Relaxed structures from a DFT study of N on O's site next to Y on Zr's site in ZrO2 (P21/c)

They can include metastable forms and reference structures, such as a clean host or a free molecule. Learned potentials proposed many of the starting structures, and made any amorphous part.

A periodic cell (NO95YZr47, charge +4), relaxed in HSE06:
144
Lattice="-4.2653 -10.3944 -5.2491 4.2653 -10.3944 5.2491 -11.1837 5.1972 5.2491" pbc="T T T"
Zr -3.348 -10.146 -3.703
O -4.94 -9.059 -2.737
O -4.48 -11.735 -2.473
O -4.457 -6.513 -2.538
O -2.593 -14.689 -1.851
O -7.73 -9.473 -1.897
O -2.589 -9.445 -1.856
Zr -6.044 -10.602 -1.531
Zr -6.106 -5.479 -1.55
Zr -3.787 -13.209 -1.066
Zr -8.979 -8.03 -1.099
Zr -3.822 -7.99 -1.107
O -2.081 -17.34 -0.819
O -7.257 -12.057 -0.782
O -2.097 -12.087 -0.757
O -7.3 -6.882 -0.764
O -12.479 -6.846 -0.764
O -2.157 -6.731 -0.767
O -5.361 -14.329 -0.11
O -0.214 -14.297 -0.119
O -10.544 -9.123 -0.103
O -5.376 -9.129 -0.143
O -0.292 -9.075 -0.126
O -5.513 -3.974 -0.071
O -10.533 -3.923 -0.122
O -0.276 -3.939 -0.148
O -0.09 -19.383 -0.02
O -4.919 -11.66 0.121
O -10.109 -6.476 0.122
O -4.941 -6.456 0.094
O 0.068 -1.298 0.142
O -3.048 -3.457 0.59
O -8.169 -8.749 0.729
O -3.02 -13.915 0.794
O -3.062 -8.651 0.761
O -13.254 -3.511 0.782
O -8.222 -3.523 0.79
Zr -1.352 -17.986 1.092
Zr -6.49 -12.768 1.094
Zr -1.363 -12.776 1.103
Zr -11.661 -7.58 1.109
Zr -6.505 -7.588 1.091
Zr -1.408 -7.492 1.085
Zr -11.604 -2.389 1.106
Zr -1.283 -2.454 1.227
Zr -6.579 -2.405 1.183
Zr 0.882 -15.454 1.414
Zr -4.272 -15.378 1.531
Zr -9.399 -10.156 1.539
Zr -4.257 -10.168 1.489
Zr 0.637 -10.052 1.486
Zr -9.412 -5.011 1.531
Zr -4.268 -4.979 1.54
Zr 0.931 -4.999 1.535
Zr -4.249 0.225 1.544
O -2.536 -0.948 1.738
O -2.566 -16.523 1.839
O -2.545 -11.269 1.822
O -7.724 -11.33 1.882
O -7.753 -6.203 1.935
O -12.881 -6.121 1.869
O -2.567 -6.047 1.854
O -7.698 -0.915 1.888
O -5.827 -14.258 2.508
O -10.974 -9.052 2.514
O -5.81 -9.044 2.486
O -0.795 -8.997 2.484
O -10.95 -3.894 2.519
O -5.822 -3.87 2.525
O -0.648 -3.868 2.528
O -5.824 1.33 2.517
O -0.567 -14.296 2.564
O -5.373 -16.921 2.748
O -5.356 -11.72 2.732
O -5.344 -6.498 2.712
O -0.227 -6.509 2.739
O -10.501 -11.686 2.752
O -0.27 -11.715 2.769
O -10.533 -6.529 2.765
O -10.459 -1.401 2.751
O -5.368 -1.327 2.764
O 1.889 -14.224 3.282
O 1.516 -9.587 3.293
O -3.437 -4.214 3.333
O -8.636 -14.684 3.39
O -3.475 -14.679 3.391
O -3.512 -9.493 3.389
O -8.576 -9.378 3.375
O -8.591 -4.285 3.371
O -8.616 0.919 3.424
Zr -6.939 -15.808 3.728
O 2.13 -12.238 3.747
Zr -12.083 -10.605 3.702
Zr -6.908 -10.603 3.685
Zr -1.869 -10.579 3.738
Zr -12.102 -5.413 3.71
Zr -6.928 -5.422 3.742
Zr -1.777 -5.402 3.744
Zr -11.895 -0.33 3.736
Zr -6.922 -0.214 3.765
Zr -9.744 -13.153 4.142
Zr -4.702 -13.219 4.139
Zr -4.651 -7.974 4.107
Zr 0.445 -8.011 4.146
Zr -9.835 2.387 4.139
Zr -9.837 -7.99 4.162
Zr -9.786 -2.89 4.16
Zr -4.681 -2.804 4.151
Zr 0.062 -13.18 4.274
O -2.974 -12.116 4.479
O -8.136 -11.999 4.527
O -2.974 -6.875 4.458
O -8.14 -1.716 4.484
O -8.235 -6.712 4.748
O -6.234 -9.114 5.108
O -1.103 -9.146 5.137
O -6.247 -3.945 5.128
O -10.959 -11.615 5.34
O -5.759 -6.495 5.306
O -0.699 -11.684 5.404
O -5.778 -11.646 5.361
O -0.645 -6.481 5.372
O -10.964 -6.427 5.419
O -10.918 -1.288 5.362
O -5.807 -1.263 5.384
O -9.038 -8.766 5.983
O 1.27 -8.763 5.965
O -3.908 -8.712 6.002
O -9.049 -3.663 6.029
O -3.895 -3.534 5.996
O -9.116 1.703 6.012
Zr -7.231 -7.746 6.249
Zr -7.352 -2.374 6.338
Zr -2.22 -7.579 6.36
Zr -5.111 -4.983 6.743
Zr -5.06 -10.194 6.757
O -3.455 -6.135 7.105
O -8.586 -0.928 7.084
O -8.583 -11.267 7.174
O -6.628 -9.167 7.745
O -6.626 -3.783 7.722
O -6.427 -6.55 7.839
N -8.71 -7.954 8.244
Y -7.721 -5.128 9.024

A periodic cell (NO95YZr47, charge +3, net moment 1 μB), relaxed in HSE06:
144
Lattice="-4.2653 -10.3944 -5.2491 4.2653 -10.3944 5.2491 -11.1837 5.1972 5.2491" pbc="T T T"
Zr -3.339 -10.163 -3.731
O -4.948 -9.07 -2.764
O -4.593 -11.76 -2.512
O -4.456 -6.529 -2.504
O -7.754 -9.49 -1.976
O -2.629 -9.511 -1.866
O -2.51 -4.276 -1.881
O -2.561 -14.704 -1.841
Zr -6.012 -10.539 -1.471
Zr -6.058 -5.437 -1.519
Zr -3.782 -13.238 -1.062
Zr -8.959 -8.01 -1.078
Zr -3.788 -8.002 -1.088
O -7.232 -12.057 -0.911
O -2.134 -12.078 -0.762
O -12.449 -6.863 -0.775
O -2.096 -6.908 -0.792
O -2.12 -17.302 -0.693
O -7.279 -6.881 -0.747
O -0.123 -19.45 -0.121
O -5.379 -14.334 -0.121
O -0.204 -14.309 -0.132
O -10.538 -9.134 -0.11
O -5.382 -9.133 -0.125
O -0.238 -9.144 -0.113
O -5.416 -3.993 -0.063
O -0.239 -3.95 -0.095
O -10.531 -3.943 -0.13
O -0.017 -1.317 0.013
O -4.927 -11.649 0.118
O -10.087 -6.488 0.116
O -4.914 -6.488 0.124
O -8.163 -8.754 0.724
O -3.032 -13.941 0.772
O -3.045 -8.701 0.775
O -13.293 -3.527 0.787
O -8.209 -3.537 0.751
O -2.971 -3.371 0.826
Zr -1.208 -17.901 1.119
Zr -6.475 -12.77 1.087
Zr -1.35 -12.774 1.1
Zr -11.651 -7.597 1.102
Zr -6.501 -7.564 1.112
Zr -1.353 -7.576 1.084
Zr -11.599 -2.382 1.106
Zr -6.553 -2.424 1.094
Zr -1.193 -2.627 1.196
O -2.469 -0.757 1.388
Zr -4.247 -15.397 1.533
Zr 0.955 -15.334 1.542
Zr -9.396 -10.182 1.525
Zr -4.253 -10.176 1.538
Zr 0.873 -10.198 1.535
Zr -9.413 -4.996 1.525
Zr -4.254 -4.969 1.532
Zr 0.977 -5.05 1.526
Zr -4.557 0.199 1.602
O -7.697 -11.31 1.826
O -2.527 -6.061 1.819
O -2.598 -16.649 1.879
O -2.606 -11.322 1.858
O -12.914 -6.155 1.851
O -7.744 -6.165 1.898
O -7.694 -0.901 1.858
O -5.813 -14.255 2.488
O -0.712 -14.307 2.457
O -10.978 -9.083 2.501
O -0.668 -9.05 2.505
O -5.817 -9.04 2.509
O -10.977 -3.891 2.511
O -5.808 -3.838 2.526
O -5.919 1.358 2.534
O -0.591 -3.942 2.557
O -5.376 -16.932 2.744
O -5.372 -11.72 2.736
O -0.297 -11.647 2.699
O -10.55 -6.539 2.735
O -5.361 -6.492 2.739
O -0.214 -6.542 2.737
O -10.492 -1.351 2.733
O -10.5 -11.738 2.753
O -5.378 -1.304 2.762
O 1.729 -9.351 3.292
O -8.605 -4.248 3.346
O -8.617 -14.664 3.375
O -3.478 -14.709 3.385
O -3.489 -9.465 3.409
O -8.605 -9.439 3.368
O -3.469 -4.282 3.394
O -8.662 0.905 3.421
Zr -6.932 -15.808 3.728
Zr -12.057 -10.613 3.747
Zr -6.921 -10.591 3.714
Zr -1.835 -10.607 3.717
Zr -12.094 -5.43 3.726
Zr -6.948 -5.405 3.733
Zr -1.803 -5.425 3.739
Zr -12.075 -0.245 3.694
Zr -7.007 -0.228 3.776
Zr -9.754 -13.174 4.145
Zr -4.702 -13.221 4.123
Y 0.36 -13.201 4.106
Zr 0.443 -7.963 4.063
Zr -9.855 -2.858 4.15
Zr -4.685 -2.814 4.15
Zr -9.847 2.396 4.126
Zr -9.838 -8.008 4.15
Zr -4.719 -8.001 4.153
O -3 -12.119 4.449
O -8.112 -12.055 4.486
O -3.001 -6.881 4.464
O -8.187 -1.683 4.513
O -8.213 -6.767 4.598
O -6.273 -9.114 5.136
O -6.244 -3.935 5.135
O -1.041 -9.074 5.176
O -5.778 -11.656 5.36
O -10.925 -11.627 5.385
O -0.754 -11.609 5.405
O -10.968 -6.471 5.365
O -5.814 -6.468 5.367
O -0.637 -6.481 5.36
O -10.941 -1.291 5.375
O -5.824 -1.279 5.369
N 1.986 -10.355 5.587
O 1.457 -9.15 5.885
O -9.034 -8.726 5.987
O -3.923 -8.701 6.024
O -9.011 -3.638 5.966
O -3.905 -3.481 5.995
O -9.104 1.687 6.02
Zr -2.258 -7.542 6.336
Zr -7.371 -2.408 6.331
Zr -7.388 -7.565 6.381
Zr -5.101 -4.977 6.743
Zr -5.135 -10.176 6.763
O -8.569 -11.333 7.093
O -3.425 -6.076 7.077
O -8.587 -0.985 7.143
O -8.74 -6.338 7.452
O -6.694 -3.875 7.748
O -6.691 -9.044 7.762
O -6.229 -6.477 7.967
Zr -7.728 -5.24 8.911

A periodic cell (NO95YZr47, charge +1, net moment 1 μB), relaxed in HSE06:
144
Lattice="-4.2653 -10.3944 -5.2491 4.2653 -10.3944 5.2491 -11.1837 5.1972 5.2491" pbc="T T T"
Zr -3.357 -10.167 -3.703
O -4.927 -9.047 -2.748
O -4.433 -11.697 -2.453
O -4.496 -6.529 -2.508
O -2.63 -4.32 -1.854
O -2.548 -14.678 -1.843
O -7.77 -9.475 -1.839
O -2.589 -9.476 -1.837
Zr -6.055 -10.598 -1.555
Zr -6.103 -5.454 -1.532
Zr -3.805 -13.218 -1.095
Zr -8.982 -8.023 -1.097
Zr -3.818 -8.009 -1.099
O -2.092 -17.285 -0.785
O -7.25 -12.082 -0.805
O -2.096 -12.093 -0.782
O -12.417 -6.892 -0.788
O -7.292 -6.886 -0.758
O -2.107 -6.893 -0.777
O -0.183 -3.983 -0.157
O -0.188 -19.443 -0.098
O -5.392 -14.326 -0.105
O -0.202 -14.303 -0.116
O -10.542 -9.131 -0.111
O -5.386 -9.127 -0.131
O -0.234 -9.131 -0.094
O -5.498 -3.971 -0.138
O -10.541 -3.929 -0.114
O -4.929 -11.661 0.128
O -10.09 -6.461 0.132
O -4.932 -6.471 0.116
O -3.155 -3.482 0.639
O -3.056 -13.904 0.781
O -8.194 -8.712 0.77
O -3.055 -8.688 0.789
O -13.317 -3.493 0.79
O -8.208 -3.513 0.784
Zr -1.348 -17.948 1.107
Zr -6.486 -12.763 1.093
Zr -1.378 -12.769 1.088
Zr -11.649 -7.578 1.11
Zr -6.498 -7.583 1.102
Zr -1.361 -7.561 1.102
Y -1.313 -2.462 1.15
Zr -11.618 -2.383 1.119
Zr -6.501 -2.393 1.101
Zr -4.281 -15.37 1.528
Zr 0.918 -15.383 1.521
Zr -9.397 -10.161 1.526
Zr -4.263 -10.175 1.509
Zr -9.402 -4.984 1.537
Zr -4.254 -4.966 1.497
Zr 0.928 -5.003 1.534
Zr -4.248 0.216 1.525
Zr 0.804 -10.153 1.551
O -2.578 -16.499 1.841
O -2.579 -11.291 1.832
O -12.847 -6.094 1.844
O -2.538 -6.068 1.824
O -2.545 -0.8 1.785
O -7.707 -11.3 1.854
O -7.738 -6.159 1.907
O -7.7 -0.92 1.859
O -5.847 -14.251 2.51
O -0.712 -14.285 2.485
O -10.96 -9.061 2.509
O -5.823 -9.056 2.503
O -0.666 -9.076 2.503
O -10.963 -3.873 2.525
O -5.818 -3.868 2.498
O -5.845 1.332 2.512
O -0.601 -3.941 2.579
O -5.379 -16.924 2.749
O -10.495 -11.726 2.742
O -5.37 -11.722 2.747
O -0.305 -11.74 2.736
O -5.37 -6.524 2.737
O -5.366 -1.334 2.738
O -0.216 -6.561 2.752
O -10.52 -6.531 2.769
O -10.505 -1.351 2.76
O -8.658 -14.695 3.405
O -3.518 -14.69 3.4
O -3.498 -9.49 3.405
O 1.698 -9.515 3.416
O -8.598 -9.423 3.392
O -8.613 -4.266 3.387
O -3.455 -4.257 3.357
O -8.631 0.898 3.419
N 2.157 -12.084 3.612
Zr -6.941 -15.811 3.733
Zr -12.065 -10.605 3.727
Zr -6.921 -10.599 3.707
Zr -1.824 -10.62 3.739
Zr -12.088 -5.416 3.73
Zr -6.933 -5.408 3.729
Zr -1.768 -5.413 3.725
Zr -12.083 -0.239 3.726
Zr -6.928 -0.222 3.732
Zr 0.29 -13.302 4.073
Zr -4.668 -7.997 4.13
Zr -4.676 -2.812 4.13
Zr -9.842 2.378 4.142
Zr -9.78 -13.156 4.163
Zr -4.71 -13.218 4.151
Zr -9.838 -8.002 4.176
Zr 0.475 -8.014 4.168
Zr -9.84 -2.84 4.166
O -8.12 -12.061 4.479
O -3.011 -12.091 4.475
O -2.987 -6.891 4.456
O -8.154 -1.704 4.491
O -8.22 -6.741 4.669
O -6.27 -9.101 5.132
O -1.115 -9.135 5.123
O -6.242 -3.935 5.117
O -0.658 -11.685 5.347
O -5.787 -6.475 5.342
O -10.977 4.004 5.288
O -10.943 -11.637 5.368
O -5.8 -11.642 5.375
O -0.658 -6.467 5.37
O -10.96 -6.447 5.404
O -10.947 -1.3 5.387
O -5.807 -1.263 5.364
O -9.022 -8.753 6.005
O -3.934 -8.701 6.03
O 1.212 -8.666 6.036
O -9.026 -3.64 6.041
O -3.916 -3.499 6.011
O -9.095 1.713 6.036
Zr -7.293 -7.671 6.308
Zr -2.221 -7.589 6.349
Zr -7.363 -2.378 6.331
Zr -5.094 -4.982 6.74
Zr -5.106 -10.194 6.786
O -8.573 -11.311 7.094
O -3.428 -6.101 7.082
O -8.574 -0.935 7.097
O -8.863 -6.513 7.554
O -6.691 -3.86 7.728
O -6.685 -9.08 7.751
O -6.286 -6.514 7.914
Zr -7.64 -5.24 8.999

A periodic cell (NO95YZr47, charge +4), relaxed in DD-r2SCAN (20.6% exact exchange):
144
Lattice="-4.2734 -10.3983 -5.2344 4.2734 -10.3983 5.2344 -11.1317 5.1992 5.2344" pbc="T T T"
Zr -3.353 -10.16 -3.693
O -4.943 -9.063 -2.724
O -4.469 -11.743 -2.475
O -4.443 -6.521 -2.531
O -7.729 -9.503 -1.875
O -2.611 -14.726 -1.823
O -2.604 -9.475 -1.829
Zr -6.03 -10.605 -1.527
Zr -6.091 -5.479 -1.544
Zr -3.782 -13.212 -1.065
Zr -8.958 -8.033 -1.097
Zr -3.815 -7.993 -1.102
O -2.057 -17.379 -0.84
O -7.221 -12.088 -0.8
O -2.076 -12.121 -0.777
O -12.425 -6.879 -0.783
O -7.26 -6.916 -0.786
O -2.144 -6.751 -0.775
O -5.353 -14.34 -0.105
O -0.221 -14.31 -0.112
O -10.521 -9.132 -0.097
O -5.365 -9.14 -0.137
O -0.298 -9.084 -0.119
O -5.502 -3.982 -0.065
O -10.51 -3.931 -0.118
O -0.285 -3.946 -0.145
O -0.095 -19.4 -0.013
O -4.894 -11.667 0.114
O -10.069 -6.482 0.116
O -4.919 -6.459 0.092
O 0.089 -1.306 0.137
O -3.047 -3.46 0.604
O -8.156 -8.738 0.741
O -3.029 -13.896 0.815
O -3.066 -8.635 0.784
O -13.228 -3.494 0.801
O -8.213 -3.503 0.807
Zr -1.34 -18 1.09
Zr -6.464 -12.782 1.091
Zr -1.352 -12.792 1.1
Zr -11.621 -7.593 1.106
Zr -6.478 -7.602 1.087
Zr -1.395 -7.505 1.085
Zr -11.564 -2.398 1.102
Zr -1.275 -2.463 1.217
Zr -6.556 -2.414 1.182
Zr 0.887 -15.465 1.413
Zr -4.254 -15.393 1.525
Zr -9.366 -10.169 1.534
Zr -4.236 -10.183 1.485
Zr 0.641 -10.07 1.485
Zr -9.38 -5.021 1.525
Zr -4.249 -4.991 1.537
Zr 0.933 -5.009 1.531
Zr -4.234 0.215 1.539
O -2.508 -0.935 1.71
O -2.529 -16.504 1.809
O -2.503 -11.249 1.795
O -12.818 -6.104 1.844
O -2.533 -6.032 1.834
O -7.677 -11.318 1.859
O -7.709 -6.192 1.911
O -7.645 -0.888 1.855
O -5.808 -14.265 2.506
O -10.94 -9.058 2.513
O -5.786 -9.05 2.482
O -0.786 -9.007 2.485
O -10.916 -3.896 2.517
O -5.801 -3.873 2.523
O -0.643 -3.87 2.525
O -5.805 1.329 2.516
O -0.563 -14.308 2.562
O -5.338 -16.934 2.733
O -10.452 -11.695 2.741
O -5.32 -11.732 2.717
O -5.313 -6.509 2.703
O -0.205 -6.52 2.725
O -10.409 -1.403 2.736
O -0.243 -11.734 2.755
O -10.483 -6.537 2.751
O -5.334 -1.334 2.753
O 1.893 -14.237 3.28
O 1.509 -9.621 3.302
O -3.43 -4.244 3.347
O -8.619 -14.72 3.404
O -3.472 -14.717 3.402
O -3.509 -9.536 3.409
O -8.546 -9.397 3.378
O -8.567 -4.308 3.374
O -8.599 0.888 3.437
Zr -6.902 -15.812 3.717
Zr -12.033 -10.611 3.694
Zr -6.87 -10.606 3.674
Zr -1.843 -10.585 3.73
Zr -12.051 -5.415 3.701
Zr -6.891 -5.422 3.731
Zr -1.755 -5.404 3.734
Zr -11.844 -0.328 3.723
O 2.158 -12.266 3.787
Zr -6.888 -0.212 3.754
Zr -9.706 -13.159 4.131
Zr -4.672 -13.223 4.125
Zr -9.796 -7.992 4.15
Zr -4.62 -7.979 4.095
Zr 0.461 -8.015 4.133
Zr -9.743 -2.89 4.147
Zr -4.652 -2.804 4.141
Zr -9.793 2.391 4.128
Zr 0.078 -13.188 4.262
O -2.921 -12.158 4.439
O -2.927 -6.909 4.424
O -8.081 -1.744 4.45
O -8.08 -12.027 4.497
O -8.19 -6.722 4.727
O -1.088 -9.155 5.129
O -6.202 -9.123 5.096
O -6.215 -3.953 5.119
O -5.731 -11.651 5.339
O -10.898 -11.624 5.322
O -5.717 -6.5 5.29
O -10.857 -1.291 5.341
O -0.672 -11.688 5.387
O -0.612 -6.485 5.351
O -10.908 -6.433 5.395
O -5.762 -1.266 5.365
O -9 -8.756 5.979
O -3.894 -8.691 6.009
O 1.274 -8.747 5.968
O -9.007 -3.657 6.026
O -3.878 -3.516 6.002
O -9.085 1.724 6.018
Zr -7.189 -7.751 6.234
Zr -2.186 -7.591 6.343
Zr -7.304 -2.384 6.321
Zr -5.022 -10.205 6.736
Zr -5.074 -4.992 6.727
O -8.517 -0.909 7.044
O -8.518 -11.26 7.142
O -3.399 -6.115 7.064
O -6.586 -9.167 7.726
O -6.585 -3.784 7.706
O -6.378 -6.555 7.819
N -8.653 -7.964 8.242
Y -7.67 -5.137 9.008

A periodic cell (NO95YZr47, charge +3, net moment 1 μB), relaxed in DD-r2SCAN (20.6% exact exchange):
144
Lattice="-4.2734 -10.3983 -5.2344 4.2734 -10.3983 5.2344 -11.1317 5.1992 5.2344" pbc="T T T"
Zr -3.344 -10.172 -3.724
O -4.949 -9.071 -2.757
O -4.57 -11.76 -2.514
O -4.443 -6.533 -2.506
O -7.746 -9.498 -1.959
O -2.523 -4.301 -1.859
O -2.574 -14.728 -1.823
O -2.645 -9.537 -1.843
Zr -5.999 -10.539 -1.473
Zr -6.04 -5.43 -1.517
Zr -3.774 -13.236 -1.062
Zr -8.937 -8.004 -1.077
Zr -3.78 -8 -1.09
O -7.198 -12.08 -0.932
O -2.111 -12.105 -0.782
O -12.399 -6.887 -0.797
O -7.244 -6.896 -0.76
O -2.071 -6.936 -0.812
O -2.104 -17.32 -0.706
O -0.126 -19.461 -0.122
O -5.37 -14.342 -0.117
O -0.209 -14.316 -0.129
O -10.514 -9.138 -0.108
O -5.371 -9.135 -0.124
O -0.242 -9.149 -0.108
O -5.399 -3.989 -0.064
O -0.248 -3.952 -0.092
O -10.505 -3.945 -0.127
O -0.013 -1.315 0.01
O -4.904 -11.651 0.107
O -10.051 -6.487 0.109
O -4.888 -6.483 0.114
O -8.148 -8.737 0.735
O -3.033 -13.927 0.784
O -3.049 -8.679 0.791
O -13.267 -3.504 0.801
O -8.194 -3.516 0.762
O -2.973 -3.348 0.839
Zr -1.196 -17.913 1.111
Zr -6.448 -12.779 1.082
Zr -1.34 -12.783 1.096
Zr -11.61 -7.603 1.098
Zr -6.472 -7.57 1.104
Zr -1.341 -7.583 1.079
Zr -11.558 -2.387 1.1
Zr -6.523 -2.427 1.087
Zr -1.187 -2.622 1.2
O -2.449 -0.744 1.409
Zr -4.229 -15.407 1.527
Zr 0.959 -15.346 1.534
Zr -9.362 -10.189 1.517
Zr -4.236 -10.183 1.529
Zr 0.876 -10.207 1.529
Zr 0.977 -5.052 1.518
Zr -9.379 -5.001 1.517
Zr -4.231 -4.972 1.52
Zr -4.536 0.198 1.596
O -7.649 -11.292 1.8
O -2.576 -11.303 1.829
O -12.849 -6.132 1.823
O -2.491 -6.037 1.79
O -7.644 -0.875 1.829
O -2.573 -16.643 1.859
O -7.7 -6.151 1.876
O -5.791 -14.257 2.485
O -0.703 -14.31 2.453
O -10.942 -9.083 2.496
O -0.661 -9.053 2.501
O -5.797 -9.039 2.504
O -10.942 -3.89 2.507
O -5.785 -3.838 2.516
O -5.896 1.361 2.531
O -0.586 -3.938 2.555
O -5.343 -16.939 2.73
O -10.451 -11.743 2.737
O -5.337 -11.725 2.72
O -0.284 -11.652 2.685
O -10.499 -6.542 2.722
O -5.324 -6.496 2.723
O -0.193 -6.545 2.722
O -10.44 -1.354 2.718
O -5.347 -1.308 2.75
O 1.732 -9.366 3.289
O -8.577 -4.265 3.344
O -8.593 -14.691 3.381
O -3.466 -14.731 3.388
O -8.577 -9.458 3.371
O -3.484 -9.493 3.418
O -3.46 -4.307 3.402
O -8.642 0.881 3.431
Zr -6.894 -15.807 3.715
Zr -12.005 -10.611 3.733
Zr -6.882 -10.589 3.701
Zr -1.812 -10.604 3.705
Zr -12.042 -5.425 3.714
Zr -6.909 -5.4 3.718
Zr -1.779 -5.422 3.727
Zr -12.019 -0.241 3.683
Zr -6.97 -0.222 3.765
Zr -9.71 -13.174 4.128
Zr -4.67 -13.219 4.108
Y 0.387 -13.193 4.088
Zr -9.794 -8.005 4.137
Zr -4.689 -7.998 4.138
Zr 0.46 -7.963 4.051
Zr -9.809 -2.856 4.134
Zr -4.654 -2.809 4.132
Zr -9.803 2.401 4.112
O -2.952 -12.144 4.414
O -2.953 -6.911 4.427
O -8.052 -12.08 4.451
O -8.127 -1.705 4.479
O -8.162 -6.777 4.576
O -6.241 -9.116 5.124
O -6.208 -3.937 5.119
O -1.023 -9.076 5.163
O -5.73 -11.656 5.336
O -10.907 -6.472 5.344
O -5.768 -6.467 5.344
O -0.604 -6.482 5.34
O -5.777 -1.276 5.347
O -10.863 -11.632 5.36
O -0.717 -11.607 5.383
O -10.878 -1.29 5.353
N 2.005 -10.354 5.584
O 1.477 -9.145 5.875
O -8.996 -8.715 5.982
O -3.905 -8.677 6.027
O -8.966 -3.632 5.957
O -3.885 -3.457 5.993
O -9.074 1.715 6.021
Zr -2.224 -7.549 6.318
Zr -7.321 -2.413 6.309
Zr -7.339 -7.574 6.361
Zr -5.093 -10.185 6.742
Zr -5.057 -4.98 6.717
O -3.364 -6.05 7.031
O -8.496 -11.314 7.052
O -8.519 -0.965 7.1
O -8.688 -6.35 7.44
O -6.648 -9.045 7.744
O -6.647 -3.874 7.724
O -6.173 -6.48 7.937
Zr -7.669 -5.241 8.883

A periodic cell (NO95YZr47, charge +1, net moment 1 μB), relaxed in DD-r2SCAN (20.6% exact exchange):
144
Lattice="-4.2734 -10.3983 -5.2344 4.2734 -10.3983 5.2344 -11.1317 5.1992 5.2344" pbc="T T T"
Zr -3.36 -10.177 -3.694
O -4.928 -9.047 -2.736
O -4.42 -11.702 -2.456
O -4.483 -6.534 -2.509
O -2.563 -14.709 -1.818
O -7.771 -9.509 -1.816
O -2.603 -9.503 -1.812
O -2.641 -4.338 -1.833
Zr -6.039 -10.597 -1.553
Zr -6.088 -5.451 -1.532
Zr -3.798 -13.218 -1.095
Zr -8.96 -8.023 -1.098
Zr -3.809 -8.007 -1.098
O -2.069 -17.319 -0.806
O -7.21 -12.113 -0.83
O -2.073 -12.123 -0.804
O -12.365 -6.919 -0.808
O -7.252 -6.916 -0.784
O -2.084 -6.919 -0.796
O -0.188 -3.987 -0.155
O -0.192 -19.454 -0.092
O -5.382 -14.335 -0.102
O -0.209 -14.311 -0.112
O -10.518 -9.137 -0.108
O -5.375 -9.133 -0.128
O -0.236 -9.138 -0.089
O -5.487 -3.976 -0.135
O -10.517 -3.934 -0.111
O -4.905 -11.663 0.118
O -10.051 -6.464 0.123
O -4.908 -6.471 0.107
O -3.157 -3.463 0.653
O -3.063 -13.882 0.798
O -8.181 -8.693 0.782
O -3.06 -8.666 0.808
O -13.29 -3.473 0.805
O -8.196 -3.493 0.796
Zr -1.337 -17.961 1.103
Zr -6.459 -12.773 1.086
Zr -1.367 -12.78 1.083
Zr -11.608 -7.586 1.105
Zr -6.471 -7.592 1.094
Zr -1.348 -7.57 1.098
Y -1.303 -2.464 1.144
Zr -11.577 -2.389 1.114
Zr -6.478 -2.399 1.097
Zr -4.263 -15.381 1.52
Zr 0.921 -15.394 1.515
Zr -9.363 -10.17 1.518
Zr -4.244 -10.185 1.502
Zr 0.81 -10.167 1.548
Zr -9.37 -4.991 1.529
Zr -4.235 -4.974 1.491
Zr 0.93 -5.01 1.527
Zr -4.23 0.209 1.517
O -2.542 -16.477 1.809
O -7.658 -11.281 1.825
O -2.542 -11.268 1.801
O -12.782 -6.073 1.817
O -2.503 -6.047 1.795
O -7.652 -0.896 1.829
O -2.508 -0.773 1.752
O -7.692 -6.142 1.878
O -5.827 -14.254 2.506
O -0.706 -14.289 2.482
O -10.924 -9.064 2.506
O -5.801 -9.057 2.497
O -0.656 -9.079 2.502
O -10.928 -3.872 2.521
O -5.796 -3.868 2.493
O -5.824 1.335 2.507
O -0.593 -3.94 2.574
O -5.344 -16.933 2.733
O -10.443 -11.733 2.726
O -5.334 -11.729 2.73
O -0.286 -11.748 2.724
O -0.194 -6.566 2.737
O -5.335 -6.528 2.722
O -10.455 -1.353 2.744
O -5.331 -1.337 2.722
O -10.47 -6.536 2.753
O -8.636 -14.726 3.413
O -3.512 -14.722 3.408
O -3.493 -9.522 3.416
O 1.693 -9.544 3.429
O -8.571 -9.445 3.395
O -8.587 -4.285 3.388
O -3.448 -4.285 3.367
O -8.608 0.876 3.425
N 2.179 -12.106 3.593
Zr -6.903 -15.812 3.72
Zr -12.013 -10.606 3.715
Zr -6.883 -10.598 3.695
Zr -1.801 -10.619 3.727
Zr -12.035 -5.414 3.719
Zr -6.895 -5.404 3.715
Zr -1.745 -5.411 3.712
Zr -12.031 -0.235 3.714
Zr -6.892 -0.217 3.718
Zr 0.303 -13.303 4.063
Zr -9.737 -13.158 4.149
Zr -4.68 -13.219 4.135
Zr -4.639 -7.997 4.115
Zr -4.647 -2.807 4.116
Zr -9.797 2.384 4.128
Zr -9.795 -8.002 4.162
Zr 0.49 -8.012 4.156
Zr -9.795 -2.837 4.151
O -8.06 -12.089 4.443
O -2.965 -12.123 4.437
O -2.941 -6.921 4.418
O -8.095 -1.725 4.458
O -8.17 -6.754 4.642
O -6.236 -9.109 5.117
O -1.097 -9.141 5.113
O -6.208 -3.939 5.106
O -0.629 -11.687 5.325
O -10.881 -11.641 5.345
O -5.743 -6.476 5.321
O -0.626 -6.467 5.346
O -5.759 -1.263 5.341
O -10.913 4.004 5.267
O -5.753 -11.646 5.351
O -10.9 -6.449 5.383
O -10.884 -1.3 5.365
O -8.985 -8.742 6
O -3.915 -8.679 6.032
O 1.212 -8.641 6.041
O -8.982 -3.631 6.038
O -3.898 -3.475 6.013
O -9.062 1.737 6.037
Zr -7.25 -7.673 6.292
Zr -2.187 -7.597 6.328
Zr -7.313 -2.383 6.311
Zr -5.052 -4.988 6.719
Zr -5.067 -10.201 6.763
O -3.37 -6.079 7.038
O -8.503 -11.294 7.055
O -8.504 -0.915 7.055
O -8.798 -6.509 7.52
O -6.642 -9.08 7.731
O -6.647 -3.86 7.711
O -6.229 -6.517 7.888
Zr -7.583 -5.24 8.977
